DFT (r2SCAN) run on NaHgIn (space group P-6m2) finished: density of states at the Fermi level = 0.28 per eV per atom
DFT (r2SCAN) run on intermetallic CaAu2Zn2 (space group I4/mmm, no. 139) finished: density of states at the Fermi level = 0.32 per eV per atom
DFT (r2SCAN) run on intermetallic Ca2Pd4Ga3Sn (space group P-4m2, no. 115) finished: density of states at the Fermi level = 0.47 per eV per atom
DFT (r2SCAN) run on Sc2Rh5ZnGe2 (scandium rhodium zinc germanide) (space group P4/mbm, no. 127) finished: density of states at the Fermi level = 0.19 per eV per atom
DFT (r2SCAN) run on intermetallic Sc3Al5 (space group Pnma, no. 62) finished: density of states at the Fermi level = 0.49 per eV per atom
DFT (r2SCAN) run on intermetallic YSc3Ga2 (space group Immm, no. 71) finished: density of states at the Fermi level = 0.52 per eV per atom
DFT (r2SCAN) run on Ge2PS3Sc6 (space group C2/m, no. 12) finished: density of states at the Fermi level = 0.20 per eV per atom
DFT (r2SCAN) run on Al2GeSi3W3 (space group C2, no. 5) finished: density of states at the Fermi level = 0.40 per eV per atom
DFT (r2SCAN) run on TmCo2Si2 (thulium cobalt silicide) (space group I4/mmm, no. 139) finished: density of states at the Fermi level = 0.40 per eV per atom
DFT (r2SCAN) run on intermetallic BaPt5Au7 (space group Imm2, no. 44) finished: density of states at the Fermi level = 0.45 per eV per atom
DFT (r2SCAN) run on Zr4AlSi (zirconium aluminum silicide) (space group P4/mcc, no. 124) finished: density of states at the Fermi level = 0.73 per eV per atom
DFT (r2SCAN) run on intermetallic Cr2CoIr5 (space group Amm2, no. 38) finished: density of states at the Fermi level = 0.76 per eV per atom
DFT (r2SCAN) run on Zr3Ni2Si4 (zirconium nickel silicide) (space group C2/m, no. 12) finished: density of states at the Fermi level = 0.36 per eV per atom
DFT (r2SCAN) run on YMgZn5 (space group Pnma) finished: density of states at the Fermi level = 0.34 per eV per atom
DFT (r2SCAN) run on intermetallic U2Rh2In (space group P4/mbm, no. 127) finished: density of states at the Fermi level = 0.92 per eV per atom
DFT (r2SCAN) run on intermetallic MgNi2Ga2 (space group P4/mbm, no. 127) finished: density of states at the Fermi level = 0.28 per eV per atom
r2SCAN+rVV10 run on K4PaNp3S8 (potassium protactinium neptunium sulfide) (space group R-3m, no. 166) finished: density of states at the Fermi level = 0.28 per eV per atom
DFT (r2SCAN) run on MoGaGe (molybdenum gallium germanide) (space group P3212, no. 153) finished: density of states at the Fermi level = 0.62 per eV per atom
DFT (r2SCAN) run on ScHfCu4 (space group F-43m) finished: density of states at the Fermi level = 0.71 per eV per atom
DFT (r2SCAN) run on intermetallic Mg6CuIn2 (space group P-62m, no. 189) finished: density of states at the Fermi level = 0.38 per eV per atom
r2SCAN+rVV10 run on AgSe5 (space group Cc) finished: density of states at the Fermi level = 0.37 per eV per atom
r2SCAN+rVV10 run on CsTl2ZrBr8 (cesium thallium zirconium bromide) (space group P2/m, no. 10) finished: density of states at the Fermi level = 0.045 per eV per atom
r2SCAN+U run on Ca2BiNiO6 (space group P21/m) finished: density of states at the Fermi level = 0.12 per eV per atom
DFT (r2SCAN) run on La2FeNi3As4 (lanthanum iron nickel arsenide) (space group P-4m2, no. 115) finished: density of states at the Fermi level = 0.53 per eV per atom
DFT (r2SCAN) run on InIrO4 (indium iridium oxide) (space group P21/c, no. 14) finished: density of states at the Fermi level = 0.16 per eV per atom
DFT (r2SCAN) run on Ni7GaSi2 (nickel gallium silicide) (space group I4/mmm, no. 139) finished: density of states at the Fermi level = 0.34 per eV per atom
DFT (r2SCAN) run on intermetallic SrPtIn (space group Pnma, no. 62) finished: density of states at the Fermi level = 0.48 per eV per atom
DFT (r2SCAN) run on intermetallic Pd2PtAg (space group R-3m, no. 166) finished: density of states at the Fermi level = 0.99 per eV per atom
DFT (r2SCAN) run on intermetallic HfV4W (space group F-43m, no. 216) finished: density of states at the Fermi level = 1.70 per eV per atom
DFT (r2SCAN) run on intermetallic Ba3SrAg (space group Cm, no. 8) finished: density of states at the Fermi level = 0.72 per eV per atom
DFT (r2SCAN) run on SnTaS2 (tin tantalum sulfide) (space group P-6m2, no. 187) finished: density of states at the Fermi level = 0.26 per eV per atom
DFT (r2SCAN) run on Zr2TiSe4 (space group C2/m) finished: density of states at the Fermi level = 0.38 per eV per atom